Simulation summary

## isolated neutral Mn–W atom pair, lowest state found, repulsive part of V(R), classical collision of moving W with stationary Mn, lab-frame projectile energy
scalar-relativistic r²SCAN results
remark: not checked against measurements
elastic stopping cross section at 435 eV: 586 eV Å²
elastic stopping cross section at 1304 eV: 1180 eV Å²
elastic stopping cross section at 4346 eV: 2340 eV Å²
elastic stopping cross section at 13039 eV: 3880 eV Å²

## metal-insulator-metal stack (amorphous HfO₂, TiN(001) electrodes, O excess of 5.2 atoms/nm²), Ti atom (bonded to 5 N at 2.05 to 2.16 Å and 1 Cl at 2.43 Å; bonded to the added Cl; in the electrode's outer plane) at interstitial Cl (2.3 Å into the amorphous HfO2 from the electrode's outer plane) in a stack
LAK ΔSCF on r²SCAN geometries results
remark: atoms' shifts narrowly missed their lab check; one small model of the interface; the stack has a lower, rebuilt form; includes a wider rearrangement of the stack
Ti 2p3/2 core-electron binding energy (CEBE) from the Fermi level, with one-line calibration to experiment: 455.66 eV
ΔBE of Ti 2p (reference: mean line inside the electrode, defect absent): 0.73 eV